Compound; Space group; Method; Remark; ΔE_mix vs. Pmmn Ti4CdAg and Pmmn Ti4CdCu [meV atom⁻¹]
Ti8Cd2CuAg; Pmm2, no. 25; HISS; doubtful: it includes the strain energy of another functional's geometry; 1.406